[r2SCAN-D4//ωB97X-D3(BJ)] gaseous CoH, name: cobalt monohydride (remark: not checked against measurements; a ground state's spin is unsure): adiabatic electron affinity EA_ad = 0.76 eV, anion VDE = 0.84 eV
[ωB97M-V//ωB97X-D3(BJ)] gaseous AlHCl2, name: dichlorohydridoaluminium (remark: not checked against measurements): adiabatic electron affinity EA_ad = 0.82 eV, anion VDE = 1.90 eV
[ωB97M-V//ωB97X-D3(BJ)] gaseous Hf(NMe2)3(OiPr), name: tris(dimethylamido)(isopropoxo)hafnium (remark: not checked against measurements; the ion is at best metastable): adiabatic electron affinity EA_ad = -0.68 eV, anion VDE = 0.41 eV
[CCSD(T)//ωB97X-D3(BJ)] gaseous SiH2(nBu), name: butyldihydridosilicon: adiabatic electron affinity EA_ad = 1.28 eV
[B2GP-PLYP-D3(BJ)//ωB97X-D3(BJ)] gaseous ZnH(NiPr2), name: (diisopropylamido)hydridozinc (remark: not checked against measurements; the ion is at best metastable): adiabatic electron affinity EA_ad = -0.43 eV, anion VDE = 0.61 eV
[CCSD(T)//ωB97X-D3(BJ)] gaseous Si(nBu)F2, name: butyldifluorosilicon: adiabatic electron affinity EA_ad = 1.66 eV
[ωB97M-V//ωB97X-D3(BJ)] gaseous HfF4(CO), name: carbonyltetrafluorohafnium (remark: not checked against measurements): adiabatic electron affinity EA_ad = 1.10 eV, anion VDE = 2.47 eV
[ωB97M-V//ωB97X-D3(BJ)] gaseous SiMe(OSiMe3), name: methyl(trimethylsiloxo)silicon (remark: not checked against measurements): adiabatic electron affinity EA_ad = 0.10 eV
[r2SCAN-D4//ωB97X-D3(BJ)] gaseous Ir(PMe3), name: (trimethylphosphine)iridium (remark: not checked against measurements; a ground state's spin is unsure; more diffuse functions might bind the anion more; the ion is at best metastable): adiabatic electron affinity EA_ad = 0.19 eV, anion VDE = 0.23 eV
[PBE0-D3(BJ)//ωB97X-D3(BJ)] gaseous (COF)2, name: oxalyl fluoride (remark: this method's mean absolute error is over its lab check's limit): adiabatic electron affinity EA_ad = 1.63 eV
[ωB97M-V//ωB97X-D3(BJ)] gaseous SnCl(NMe3), name: chloro(trimethylamine)tin (remark: not checked against measurements): adiabatic EA (anion relaxes to weakly associated fragments) = 0.62 eV
[r2SCAN-D4//ωB97X-D3(BJ)] gaseous CuCp(thf), name: (cyclopentadienyl)(tetrahydrofuran)copper (remark: not checked against measurements; the ion is at best metastable; a dipole-bound anion wouldn't show in this basis): adiabatic EA (anion relaxes to weakly associated fragments) = 0.06 eV
[ωB97M-V//ωB97X-D3(BJ)] gaseous SnMe2(O2CH), name: (formato)dimethyltin (remark: not checked against measurements): adiabatic electron affinity EA_ad = 2.30 eV
[CCSD(T)//ωB97X-D3(BJ)] gaseous HfEt(NMe2), name: (dimethylamido)(ethyl)hafnium (remark: not checked against measurements; the spin-orbit correction may lower a closed shell slightly too much; more diffuse functions might bind the anion more): adiabatic electron affinity EA_ad = 0.15 eV
[ωB97M-V//ωB97X-D3(BJ)] gaseous SbH2(SiH3), name: dihydrido(silyl)antimony (remark: not checked against measurements; the ion is at best metastable): adiabatic electron affinity EA_ad = -0.13 eV, anion VDE = 0.90 eV
[PBE0-D3(BJ)//ωB97X-D3(BJ)] gaseous BiH3, name: bismuth trihydride (remark: not checked against measurements; the ion is at best metastable): adiabatic electron affinity EA_ad = -0.29 eV, anion VDE = 0.75 eV
[B2GP-PLYP-D3(BJ)//ωB97X-D3(BJ)] gaseous Ni(dmamp), name: (1-dimethylamino-2-methyl-2-propoxo)nickel (remark: not checked against measurements; spin-contaminated; an electronic state is unsure; a ground state's spin is unsure): adiabatic electron affinity EA_ad = 0.50 eV
[r2SCAN-D4//ωB97X-D3(BJ)] gaseous CHF2Br, name: bromodifluoromethane (remark: not checked against measurements): adiabatic EA (anion relaxes to weakly associated fragments) = 0.94 eV
[PBE0-D3(BJ)//ωB97X-D3(BJ)] gaseous SO2, name: sulfur dioxide (remark: this method's mean absolute error is over its lab check's limit): adiabatic electron affinity EA_ad = 1.30 eV
[B2GP-PLYP-D3(BJ)//ωB97X-D3(BJ)] gaseous Zn(dmae)2, name: bis(2-dimethylaminoethoxo)zinc (remark: not checked against measurements; the ion is at best metastable; a dipole-bound anion wouldn't show in this basis): adiabatic electron affinity EA_ad = -0.55 eV
[ωB97M-V//ωB97X-D3(BJ)] gaseous WCl4(NHMe2), name: tetrachloro(dimethylamine)tungsten (remark: not checked against measurements): adiabatic electron affinity EA_ad = 2.14 eV
[B2GP-PLYP-D3(BJ)//ωB97X-D3(BJ)] gaseous AlH(OH)2, name: hydridodihydroxoaluminium (remark: not checked against measurements; the ion is at best metastable): adiabatic electron affinity EA_ad = -0.10 eV, anion VDE = 0.78 eV
[ωB97M-V//ωB97X-D3(BJ)] gaseous SnH(PMe3), name: hydrido(trimethylphosphine)tin (remark: not checked against measurements; a ground state's spin is unsure): adiabatic electron affinity EA_ad = 0.39 eV
[r2SCAN-D4//ωB97X-D3(BJ)] gaseous CuCl(thf), name: chloro(tetrahydrofuran)copper (remark: not checked against measurements): adiabatic EA (anion relaxes to weakly associated fragments) = 0.30 eV, VDE (fragmented anion, loosely held together) = 1.99 eV
[ωB97M-V//ωB97X-D3(BJ)] gaseous CF3OCH3, name: methyl trifluoromethyl ether (remark: not checked against measurements): adiabatic EA (anion relaxes to weakly associated fragments) = 0.47 eV
[PBE0-D3(BJ)//ωB97X-D3(BJ)] gaseous CF3CH2CHF2, name: 1,1,1,3,3-pentafluoropropane (remark: not checked against measurements; the ion is at best metastable): adiabatic electron affinity (AEA) for forming the rearranged anion = -0.31 eV, vertical detachment energy (VDE) of the structurally rearranged anion = 2.13 eV
[B2GP-PLYP-D3(BJ)//ωB97X-D3(BJ)] gaseous Rh(EtCp)(cod), name: (1,5-cyclooctadiene)(ethylcyclopentadienyl)rhodium (remark: not checked against measurements; the ion is at best metastable): adiabatic electron affinity EA_ad = -0.40 eV, anion VDE = 0.20 eV
[CCSD(T)//ωB97X-D3(BJ)] gaseous P2H4, name: diphosphane (remark: not checked against measurements; the ion is at best metastable): adiabatic electron affinity EA_ad = -0.31 eV, anion VDE = 0.63 eV
[ωB97M-V//ωB97X-D3(BJ)] gaseous ZrCl3, name: zirconium trichloride (remark: not checked against measurements; a ground state's spin is unsure): adiabatic electron affinity EA_ad = 1.42 eV, anion VDE = 1.49 eV
[ωB97M-V//ωB97X-D3(BJ)] gaseous ZrCl2(O2CH), name: dichloro(formato)zirconium (remark: not checked against measurements; a ground state's spin is unsure; spin-contaminated): adiabatic electron affinity EA_ad = 1.10 eV
[r2SCAN-D4//ωB97X-D3(BJ)] gaseous SeCl3, name: selenium trichloride (remark: this method's mean absolute error is over its lab check's limit): adiabatic electron affinity EA_ad = 3.75 eV
[ωB97M-V//ωB97X-D3(BJ)] gaseous HfF3(PMe3), name: trifluoro(trimethylphosphine)hafnium (remark: not checked against measurements): adiabatic electron affinity EA_ad = 0.39 eV